DFT results

crystal & space group & method & crystallographic density Dx [g/cm^3] \\
\hline
tantalum vanadium oxide (TaVO₅) & P2₁/c & r2SCAN meta-GGA & 4.53 \\